Computed values

HSE06 hybrid DFT predicts that monoclinic TlLu₆Sc₅O₁₈ [P2₁/c] has a calculated bandgap energy of 4.96 eV.

r2SCAN meta-GGA gives orthorhombic TlCu₂Br₃ [Cmcm] a calculated bandgap energy of 2.12 eV.

G0W0 with spin-orbit coupling gives Li2SeBr6 [R-3] a calculated bandgap energy of 3.76 eV.

HSE06 hybrid DFT gives cubic SnF₃ [Fm-3m] a calculated bandgap energy of 4.13 eV.

r²SCAN+rVV10 gives Li2Sr4Mg6N7 [P-3m1] a calculated bandgap energy of 0.00 eV.

r2SCAN meta-GGA predicts that rhombohedral Ti₃Cd₄C₂ [R-3m] (non-spin-polarized) has a calculated bandgap energy of 0.00 eV.

HSE06 hybrid DFT predicts that monoclinic ScAl₂SbTe₆ [Pm] has a calculated bandgap energy of 1.00 eV.

HSE06 hybrid DFT gives triclinic Si₃P₅H₇ [P1] a calculated bandgap energy of 3.73 eV.

r2SCAN meta-GGA predicts that Tl3Ti2F11 [I4/mmm] has a calculated bandgap energy of 3.83 eV.

HSE06 hybrid DFT predicts that monoclinic RbSr₂InBr₆ [P2₁/m] has a calculated bandgap energy of 4.37 eV.

DD-RSH-CAM with spin-orbit coupling gives orthorhombic K₂PbO₃ [Cmc2₁] a calculated bandgap energy of 4.25 eV.

HSE06 hybrid DFT predicts that monoclinic Pb₃SI₃Br [P2₁/m] has a calculated bandgap energy of 2.59 eV.

HSE06 hybrid DFT predicts that orthorhombic VO [Pmmn] has a calculated bandgap energy of 3.23 eV.

HSE06 hybrid DFT predicts that orthorhombic SrZn₂OS₂ [Imm2] has a calculated bandgap energy of 3.61 eV.

HSE06 hybrid DFT predicts that NdAgCl4 [I41/a] (remark: 4f levels left out) has a calculated bandgap energy of 4.72 eV.

r2SCAN meta-GGA predicts that tetragonal Y₄CuSn₃ [I-42m] has a calculated bandgap energy of 0.00 eV.

HSE06 hybrid DFT gives monoclinic Ca₃B₂O₄F₄ [C2] a calculated bandgap energy of 7.44 eV.

r²SCAN+rVV10 predicts that KNaLa2O4 [Pmma] has a calculated bandgap energy of 4.09 eV.

HSE06 hybrid DFT predicts that tetragonal TlAgI₂ [I4/mcm] has a calculated bandgap energy of 2.02 eV.

DFT (PBE) predicts that triclinic Li₃MgTaO₅ [P-1] has a calculated bandgap energy of 4.24 eV.

HSE06 hybrid DFT gives monoclinic BiSc₃Te₃ [P2₁/m] a calculated bandgap energy of 0.11 eV.

HSE06 hybrid DFT predicts that monoclinic Se₃Br₂ [C2/m] has a calculated bandgap energy of 2.16 eV.

HSE06 hybrid DFT predicts that rhombohedral SrSnN₂ [R-3m] has a calculated bandgap energy of 2.16 eV.

r²SCAN+U predicts that monoclinic In₂CrF₄ [C2/m] has a calculated bandgap energy of 1.29 eV.